First-principles data

Crystal & Symmetry & System & lab value & Functional & Optical absorption threshold at 10 per micron [eV] & Reflectance at 589 nm [%] & Real part of the complex refractive index at 589 nm & Absorption index k at 589 nm & Real part of the complex refractive index at 193 nm & Absorption index k at 193 nm \\
\hline
beta-AlAgO2 & - & biaxially strained by -0.5% in the (001) plane & - & HSE06 & 4.999 & 9.397 & 1.884 & 0.000 & 2.106 & 0.476 \\
CrAgLiO4 & I-4, no. 82 & uniaxially strained by +3.6% along [001] & - & GW (G0W0@HSE06) & 4.813 & 10.87 & 1.984 & 0.000 & 1.935 & 0.450 \\
TiAu2K2Se4 & C222, no. 21 & - & - & rSCAN & 1.972 & 31.59 & 3.382 & 0.757 & 2.052 & 1.289 \\
NbCsN2 & Fd-3m, no. 227 & - & - & LDA & 1.879 & 36.66 & 3.697 & 1.134 & 2.185 & 1.136 \\
scheelite-type ZrSiO4 & - & at 16 gigapascals & ZrSiO4 (zircon, I41/amd) at ambient pressure: refractive index = 1.926 (at 589 nm, natural mineral) & HSE06 & 6.510 & 10.25 & 1.942 & 0.000 & 2.406 & 0.085 \\
Ag3GeF7 & R3m, no. 160 & - & - & PBEsol & 2.970 & 11.40 & 1.985 & 0.226 & 1.812 & 0.442 \\
GaInAg2O4 & P312, no. 149 & - & - & HSE06 & 4.235 & 14.70 & 2.243 & 0.002 & 1.584 & 1.378 \\
Bi3O4At & P4/mmm, no. 123 & - & - & MGGAC & 2.940 & 24.09 & 2.918 & 0.162 & 1.958 & 1.729 \\